Al3Ru2 [No. 139], He diffusing interstitially, rate-limiting transition state for 3D diffusion, He with 2 Ru and 2 Al neighbors
functional: r2SCAN meta-GGA
vibrational quantum of He for the lower of two modes orthogonal to the reaction coordinate (rigid host): 50 meV
higher He vibrational frequency ħω normal to the jump path in a rigid host lattice: 113 meV

SnO2 in non-crystalline form, one Ar atom, energetically preferred site in one glass model, centered 2.06 Å from the nearest atom of the unperturbed network, closest approach Ar–O at 2.70 Å, guest at rest
functional: r2SCAN+rVV10
remark: a learned potential made the glass; bonds of the glass change
atoms-in-molecules (AIM) charge on argon: -0.02 e
displacement of the most displaced atom of the amorphous host: 1.41 angstrom
distortion energy of the glass matrix: 1.30 eV
residual strain energy after gas removal: 0.72 eV